Calculated properties

According to DFT-r2SCAN, V$_2$Pd$_8$Sb (vanadium palladium antimonide) [C2/m] has a Sb 5p orbital occupancy per atom of 3.2 and an E$_F$-referenced center of mass of the occupied Sb 5p partial DOS of -4.63 eV.
According to DFT-r2SCAN, the Gd-Mg-Au-In compound Gd$_3$Mg$_2$Au$_3$In [Amm2] has an In 5s orbital occupancy per atom of 1.3, an E$_F$-referenced center of mass of the occupied In 5s partial DOS of -5.71 eV, an In 5p orbital occupancy per atom of 2.7 and an E$_F$-referenced center of mass of the occupied In 5p partial DOS of -2.38 eV.
At the r2SCAN+rVV10 level, RbNb$_2$PSe$_{10}$ [Pc] shows a Rb 4p orbital occupancy per atom of 6.0, a VBM-referenced center of mass of the occupied Rb 4p partial DOS of -11.38 eV, a Nb 4d orbital occupancy per atom of 4.1, a VBM-referenced center of mass of the occupied Nb 4d partial DOS of -2.79 eV, a P 3p orbital occupancy per atom of 3.0 and a Se 4p orbital occupancy per atom of 4.3.
At the DFT-r2SCAN level, the Sr-Pt-Zn compound Sr$_2$Pt$_3$Zn$_4$ [Cmce] shows a Pt 5d orbital occupancy per atom of 9.4, an E$_F$-referenced center of mass of the occupied Pt 5d partial DOS of -3.17 eV, a Zn 3d orbital occupancy per atom of 10 and an E$_F$-referenced center of mass of the occupied Zn 3d partial DOS of -7.38 eV.
According to DFT-r2SCAN, the Y-Ga-Sn compound Y$_3$Ga$_2$Sn$_2$ [Immm] has an Y 4d orbital occupancy per atom of 2.1, an E$_F$-referenced center of mass of the occupied Y 4d partial DOS of -1.82 eV, a Ga 4s orbital occupancy per atom of 1.0, an E$_F$-referenced center of mass of the occupied Ga 4s partial DOS of -7.24 eV, a Ga 4p orbital occupancy per atom of 2.4 and an E$_F$-referenced center of mass of the occupied Ga 4p partial DOS of -3.11 eV.
At the r2SCAN+rVV10 level, Li$_4$AgBr$_5$ (lithium silver bromide) [P3m1] shows an Ag 4d orbital occupancy per atom of 9.9, a VBM-referenced center of mass of the occupied Ag 4d partial DOS of -2.33 eV, a Br 4p orbital occupancy per atom of 5.7 and a VBM-referenced center of mass of the occupied Br 4p partial DOS of -2.67 eV.
At the DFT-r2SCAN level, NdPtGe2 [Immm] shows a Ge 4p orbital occupancy per atom of 2.8 and an E$_F$-referenced center of mass of the occupied Ge 4p partial DOS of -3.45 eV.
According to r2SCAN+rVV10, RbBe$_2$ScCl$_8$ (rubidium beryllium scandium chloride) [R$\bar{3}$] has a Rb 4p orbital occupancy per atom of 6.0, a VBM-referenced center of mass of the occupied Rb 4p partial DOS of -8.58 eV, a Sc 3d orbital occupancy per atom of 1.4, a Cl 3p orbital occupancy per atom of 5.4 and a VBM-referenced center of mass of the occupied Cl 3p partial DOS of -2.02 eV.
According to r2SCAN+U+rVV10, CuMn$_2$O$_6$ (copper manganese oxide) [P$\bar{3}$1m] has a Cu 3d orbital occupancy per atom of 9.0, an E$_F$-referenced center of mass of the occupied Cu 3d partial DOS of -4.32 eV, a Mn 3d orbital occupancy per atom of 4.8, an E$_F$-referenced center of mass of the occupied Mn 3d partial DOS of -3.92 eV, an O 2p orbital occupancy per atom of 4.8 and an E$_F$-referenced center of mass of the occupied O 2p partial DOS of -2.89 eV.
At the DFT-r2SCAN level, potassium gadolinium double molybdate [P$\bar{1}$] shows a Mo 4d orbital occupancy per atom of 3.4, a VBM-referenced center of mass of the occupied Mo 4d partial DOS of -3.70 eV, an O 2p orbital occupancy per atom of 4.8 and a VBM-referenced center of mass of the occupied O 2p partial DOS of -2.00 eV.
According to DFT-r2SCAN, La$_2$Co$_5$Si$_4$ (lanthanum cobalt silicide) [Fmmm] has a Si 3p orbital occupancy per atom of 3.0 and an E$_F$-referenced center of mass of the occupied Si 3p partial DOS of -3.63 eV.
According to DFT-r2SCAN, TlHSeO4 [P21/m] has a Tl 6s orbital occupancy per atom of 1.9, a VBM-referenced center of mass of the occupied Tl 6s partial DOS of -1.87 eV, a Tl 6p orbital occupancy per atom of 0.4, a VBM-referenced center of mass of the occupied Tl 6p partial DOS of -2.85 eV, a H 1s orbital occupancy per atom of 0.4 and a VBM-referenced center of mass of the occupied H 1s partial DOS of -7.57 eV.
At the DFT-r2SCAN level, Ba$_3$O(CO$_4$) [I4/mcm] shows a Ba 5p orbital occupancy per atom of 5.9, a VBM-referenced center of mass of the occupied Ba 5p partial DOS of -11.16 eV, a C 2p orbital occupancy per atom of 1.2, a VBM-referenced center of mass of the occupied C 2p partial DOS of -5.77 eV, an O 2p orbital occupancy per atom of 5.1 and a VBM-referenced center of mass of the occupied O 2p partial DOS of -2.08 eV.
According to r2SCAN+rVV10, Rb$_2$BaPb$_2$S$_4$ (rubidium barium lead sulfide) [C2/m] has a Rb 4p orbital occupancy per atom of 6.0, a VBM-referenced center of mass of the occupied Rb 4p partial DOS of -11.01 eV, a Ba 5p orbital occupancy per atom of 6.0, a VBM-referenced center of mass of the occupied Ba 5p partial DOS of -12.14 eV, a Pb 6s orbital occupancy per atom of 1.8 and a VBM-referenced center of mass of the occupied Pb 6s partial DOS of -7.33 eV.
According to r2SCAN+rVV10, YbGeBr$_4$ [P2/m] has a Ge 4p orbital occupancy per atom of 1.4, a VBM-referenced center of mass of the occupied Ge 4p partial DOS of -6.00 eV, a Br 4p orbital occupancy per atom of 5.3 and a VBM-referenced center of mass of the occupied Br 4p partial DOS of -5.07 eV.
At the DFT-r2SCAN level, PuAlSiH [P$\bar{6}$m2] shows a Si 3p orbital occupancy per atom of 2.9, an E$_F$-referenced center of mass of the occupied Si 3p partial DOS of -3.22 eV, a H 1s orbital occupancy per atom of 1.0 and an E$_F$-referenced center of mass of the occupied H 1s partial DOS of -5.91 eV.